DFT-r2SCAN gives orthorhombic BiCSiY$_{4}$ (Cmcm) an Y 4d PDOS per atom integrated over occupied states of 2.0, a Si 3p PDOS per atom integrated over occupied states of 3.4, a barycentre of the filled part of the Si 3p band referenced to the Fermi energy of -2.14 eV, a C 2p PDOS per atom integrated over occupied states of 3.3, a barycentre of the filled part of the C 2p band referenced to the Fermi energy of -2.75 eV and a Bi 6s PDOS per atom integrated over occupied states of 1.6.
DFT-r2SCAN gives CaAg3Ge2 (Immm) an Ag 4d PDOS per atom integrated over occupied states of 9.8, a barycentre of the filled part of the Ag 4d band referenced to the Fermi energy of -4.91 eV, a Ge 4s PDOS per atom integrated over occupied states of 1.6, a barycentre of the filled part of the Ge 4s band referenced to the Fermi energy of -8.48 eV, a Ge 4p PDOS per atom integrated over occupied states of 3.5 and a barycentre of the filled part of the Ge 4p band referenced to the Fermi energy of -2.70 eV.
r2SCAN+rVV10 gives HgC4N2H4Br2 (Imma) a Hg 5d PDOS per atom integrated over occupied states of 10, an occupied Hg 5d band centre relative to the VBM of -5.61 eV, a C 2p PDOS per atom integrated over occupied states of 2.5, an occupied C 2p band centre relative to the VBM of -5.42 eV, a N 2p PDOS per atom integrated over occupied states of 2.9 and an occupied N 2p band centre relative to the VBM of -4.84 eV.
DFT-r2SCAN predicts that the rubidium manganese hydride Rb2MnH5 (#123) has a Rb 4p PDOS per atom integrated over occupied states of 6.0, an occupied Rb 4p band centre relative to the VBM of -12.06 eV, a Mn 3d PDOS per atom integrated over occupied states of 5.4, an occupied Mn 3d band centre relative to the VBM of -3.52 eV, a H 1s PDOS per atom integrated over occupied states of 1.4 and an occupied H 1s band centre relative to the VBM of -3.57 eV.
DFT-r2SCAN predicts that orthorhombic intermetallic NiPt$_{2}$Zn (Pmmm) has a Ni 3d PDOS per atom integrated over occupied states of 8.7, a barycentre of the filled part of the Ni 3d band referenced to the Fermi energy of -2.05 eV, a Pt 5d PDOS per atom integrated over occupied states of 9.2, a barycentre of the filled part of the Pt 5d band referenced to the Fermi energy of -3.43 eV, a Zn 3d PDOS per atom integrated over occupied states of 10 and a barycentre of the filled part of the Zn 3d band referenced to the Fermi energy of -7.31 eV.
DFT-r2SCAN gives monoclinic sodium niobium fluoride (Na$_{3}$NbF$_{7}$) (Cm) a Nb 4d PDOS per atom integrated over occupied states of 2.5, an occupied Nb 4d band centre relative to the VBM of -5.67 eV, a F 2p PDOS per atom integrated over occupied states of 5.6 and an occupied F 2p band centre relative to the VBM of -6.40 eV.
r2SCAN+rVV10 predicts that CsAg2RuBr8 (P-1) has a Br 4p PDOS per atom integrated over occupied states of 5.3 and a barycentre of the filled part of the Br 4p band referenced to the Fermi energy of -2.36 eV.
DFT-r2SCAN gives monoclinic intermetallic Mg$_{3}$ZnGa (C2/m) a Zn 3d PDOS per atom integrated over occupied states of 10, a barycentre of the filled part of the Zn 3d band referenced to the Fermi energy of -7.66 eV, a Ga 4s PDOS per atom integrated over occupied states of 1.5, a barycentre of the filled part of the Ga 4s band referenced to the Fermi energy of -6.48 eV, a Ga 4p PDOS per atom integrated over occupied states of 3.5 and a barycentre of the filled part of the Ga 4p band referenced to the Fermi energy of -2.80 eV.
DFT-r2SCAN gives hilgardite-type B$_{5}$BrEu$_{2}$O$_{9}$ an O 2p PDOS per atom integrated over occupied states of 4.5, an occupied O 2p band centre relative to the VBM of -7.13 eV, a Br 4p PDOS per atom integrated over occupied states of 5.3 and an occupied Br 4p band centre relative to the VBM of -5.70 eV.
DFT-r2SCAN predicts that Ti5VRh4 (P4/mmm) has a Ti 3d PDOS per atom integrated over occupied states of 2.8, a barycentre of the filled part of the Ti 3d band referenced to the Fermi energy of -2.47 eV, a V 3d PDOS per atom integrated over occupied states of 4.0, a barycentre of the filled part of the V 3d band referenced to the Fermi energy of -1.39 eV, a Rh 4d PDOS per atom integrated over occupied states of 8.3 and a barycentre of the filled part of the Rh 4d band referenced to the Fermi energy of -3.61 eV.
DFT-r2SCAN predicts that monoclinic O$_{4}$RhSb (P2$_{1}$/c) has a Rh 4d PDOS per atom integrated over occupied states of 7.2, an occupied Rh 4d band centre relative to the VBM of -2.82 eV, a Sb 5s PDOS per atom integrated over occupied states of 0.7, an occupied Sb 5s band centre relative to the VBM of -10.12 eV, a Sb 5p PDOS per atom integrated over occupied states of 1.0 and an occupied Sb 5p band centre relative to the VBM of -7.15 eV.
DFT-r2SCAN gives monoclinic calcium silver nitride (Ca$_{6}$Ag$_{2}$N) (P2$_{1}$/c) an Ag 4d PDOS per atom integrated over occupied states of 9.9, a barycentre of the filled part of the Ag 4d band referenced to the Fermi energy of -5.07 eV, a N 2p PDOS per atom integrated over occupied states of 5.0 and a barycentre of the filled part of the N 2p band referenced to the Fermi energy of -2.75 eV.
DFT-r2SCAN gives monoclinic lithium aluminum rhodium oxide (Li$_{3}$Al$_{2}$RhO$_{6}$) (C2/m) an Al 3p PDOS per atom integrated over occupied states of 0.6, an occupied Al 3p band centre relative to the VBM of -5.31 eV, a Rh 4d PDOS per atom integrated over occupied states of 7.4, an occupied Rh 4d band centre relative to the VBM of -2.16 eV, an O 2p PDOS per atom integrated over occupied states of 5.2 and an occupied O 2p band centre relative to the VBM of -3.93 eV.
DFT-r2SCAN predicts that Sr2PdAg3Ga4 (P-4m2) has a Ga 4p PDOS per atom integrated over occupied states of 2.5 and a barycentre of the filled part of the Ga 4p band referenced to the Fermi energy of -2.44 eV.
DFT-r2SCAN predicts that monoclinic erbium sulfide (Er$_{5}$S$_{7}$) (C2/m) has an Er 5d PDOS per atom integrated over occupied states of 1.9, a S 3p PDOS per atom integrated over occupied states of 4.7 and a barycentre of the filled part of the S 3p band referenced to the Fermi energy of -4.59 eV.
r2SCAN+rVV10 gives the potassium actinium uranium sulfide K2Ac2US6 (#12) a K 3p PDOS per atom integrated over occupied states of 6.0, an occupied K 3p band centre relative to the VBM of -13.94 eV, an Ac 6d PDOS per atom integrated over occupied states of 1.7, an Ac 5f PDOS per atom integrated over occupied states of 0.4, an occupied Ac 5f band centre relative to the VBM of -2.96 eV and a U 6d PDOS per atom integrated over occupied states of 2.3.
DFT-r2SCAN predicts that hexagonal lanthanum scandium arsenide (La$_{3}$ScAs$_{5}$) (P6$_{3}$/mcm) has a La 5d PDOS per atom integrated over occupied states of 2.0, a La 4f PDOS per atom integrated over occupied states of 0.2, a barycentre of the filled part of the La 4f band referenced to the Fermi energy of -1.27 eV, a Sc 3d PDOS per atom integrated over occupied states of 1.8, an As 4s PDOS per atom integrated over occupied states of 1.6 and a barycentre of the filled part of the As 4s band referenced to the Fermi energy of -10.04 eV.
r2SCAN+U predicts that monoclinic NiO$_{7}$P$_{2}$ (P2$_{1}$) has a Ni 3d PDOS per atom integrated over occupied states of 7.9, an occupied Ni 3d band centre relative to the VBM of -3.90 eV, a P 3p PDOS per atom integrated over occupied states of 1.1, an occupied P 3p band centre relative to the VBM of -5.25 eV, an O 2p PDOS per atom integrated over occupied states of 4.9 and an occupied O 2p band centre relative to the VBM of -2.93 eV.
DFT-r2SCAN predicts that rhombohedral intermetallic Zr$_{3}$Cr$_{2}$Mn$_{7}$ (R$\bar{3}$m) has a Zr 4d PDOS per atom integrated over occupied states of 3.2, a barycentre of the filled part of the Zr 4d band referenced to the Fermi energy of -1.82 eV, a Cr 3d PDOS per atom integrated over occupied states of 5.0, a barycentre of the filled part of the Cr 3d band referenced to the Fermi energy of -2.49 eV, a Mn 3d PDOS per atom integrated over occupied states of 5.7 and a barycentre of the filled part of the Mn 3d band referenced to the Fermi energy of -2.77 eV.
DFT-r2SCAN predicts that tetragonal intermetallic Sr$_{2}$Au$_{4}$In$_{3}$Bi (P$\bar{4}$m2) has a Bi 6s PDOS per atom integrated over occupied states of 1.8, a barycentre of the filled part of the Bi 6s band referenced to the Fermi energy of -11.01 eV, a Bi 6p PDOS per atom integrated over occupied states of 3.5 and a barycentre of the filled part of the Bi 6p band referenced to the Fermi energy of -3.19 eV.
r2SCAN+rVV10 gives monoclinic AlH$_{2}$P$_{3}$O$_{10}$·2H$_{2}$O (P2/c) an O 2p PDOS per atom integrated over occupied states of 5.0 and an occupied O 2p band centre relative to the VBM of -3.01 eV.
DFT-r2SCAN predicts that monoclinic CuMo$_{2}$O$_{8}$Sb (C2/c) has a Sb 5p PDOS per atom integrated over occupied states of 1.4, an occupied Sb 5p band centre relative to the VBM of -4.79 eV, an O 2p PDOS per atom integrated over occupied states of 4.8 and an occupied O 2p band centre relative to the VBM of -4.71 eV.
DFT-r2SCAN gives monoclinic intermetallic Cu$_{2}$AgZn$_{2}$Al$_{2}$ (C2/m) an Al 3p PDOS per atom integrated over occupied states of 2.9 and a barycentre of the filled part of the Al 3p band referenced to the Fermi energy of -4.31 eV.
r2SCAN+rVV10 gives orthorhombic Au$_{2}$K$_{4}$PSb (Amm2) a Sb 5p PDOS per atom integrated over occupied states of 4.4, an occupied Sb 5p band centre relative to the VBM of -1.46 eV, a P 3p PDOS per atom integrated over occupied states of 4.4 and an occupied P 3p band centre relative to the VBM of -1.75 eV.
DFT-r2SCAN gives Ca5Au2In (I4/mcm) an Au 5d PDOS per atom integrated over occupied states of 9.8, a barycentre of the filled part of the Au 5d band referenced to the Fermi energy of -4.94 eV, an In 5s PDOS per atom integrated over occupied states of 1.7, a barycentre of the filled part of the In 5s band referenced to the Fermi energy of -5.32 eV, an In 5p PDOS per atom integrated over occupied states of 3.7 and a barycentre of the filled part of the In 5p band referenced to the Fermi energy of -1.21 eV.
DFT-r2SCAN gives hexagonal C$_{2}$GaSY$_{4}$ (P$\bar{6}$m2) an Y 4d PDOS per atom integrated over occupied states of 1.8, a Ga 4s PDOS per atom integrated over occupied states of 1.4, a barycentre of the filled part of the Ga 4s band referenced to the Fermi energy of -5.37 eV, a Ga 4p PDOS per atom integrated over occupied states of 2.1, a barycentre of the filled part of the Ga 4p band referenced to the Fermi energy of -0.99 eV and a C 2p PDOS per atom integrated over occupied states of 3.4.
r2SCAN+rVV10 gives Cd3(C4O4)2(OH)2 (C2/m) an O 2p PDOS per atom integrated over occupied states of 4.9 and an occupied O 2p band centre relative to the VBM of -4.53 eV.
DFT-r2SCAN predicts that monoclinic intermetallic La$_{8}$AgSn$_{2}$ (C2/m) has a Sn 5s PDOS per atom integrated over occupied states of 1.3, a barycentre of the filled part of the Sn 5s band referenced to the Fermi energy of -7.22 eV, a Sn 5p PDOS per atom integrated over occupied states of 2.8 and a barycentre of the filled part of the Sn 5p band referenced to the Fermi energy of -2.01 eV.
DFT-r2SCAN predicts that tetragonal AsClZn$_{2}$ (I$\bar{4}$2d) has a Zn 3d PDOS per atom integrated over occupied states of 10, an occupied Zn 3d band centre relative to the VBM of -6.31 eV, an As 4s PDOS per atom integrated over occupied states of 1.8, an occupied As 4s band centre relative to the VBM of -10.04 eV, an As 4p PDOS per atom integrated over occupied states of 4.7 and an occupied As 4p band centre relative to the VBM of -1.51 eV.
DFT-r2SCAN gives monoclinic barium nickel copper silicide (Ba$_{2}$Ni$_{4}$CuSi$_{4}$) (C2/m) a Ba 5p PDOS per atom integrated over occupied states of 6.0, a barycentre of the filled part of the Ba 5p band referenced to the Fermi energy of -13.68 eV, a Ni 3d PDOS per atom integrated over occupied states of 8.9, a barycentre of the filled part of the Ni 3d band referenced to the Fermi energy of -2.38 eV, a Cu 3d PDOS per atom integrated over occupied states of 9.7 and a barycentre of the filled part of the Cu 3d band referenced to the Fermi energy of -3.68 eV.
DFT-r2SCAN gives orthorhombic intermetallic Sc$_{3}$Rh$_{3}$Ga$_{8}$ (Immm) a Sc 3d PDOS per atom integrated over occupied states of 1.8, a barycentre of the filled part of the Sc 3d band referenced to the Fermi energy of -1.97 eV, a Rh 4d PDOS per atom integrated over occupied states of 8.4, a barycentre of the filled part of the Rh 4d band referenced to the Fermi energy of -2.75 eV, a Ga 4s PDOS per atom integrated over occupied states of 1.0 and a barycentre of the filled part of the Ga 4s band referenced to the Fermi energy of -7.07 eV.
DFT-r2SCAN gives tetragonal F$_{5}$KORb$_{2}$Zr (I4mm) an O 2p PDOS per atom integrated over occupied states of 5.0, an occupied O 2p band centre relative to the VBM of -0.17 eV, a F 2p PDOS per atom integrated over occupied states of 5.7 and an occupied F 2p band centre relative to the VBM of -3.04 eV.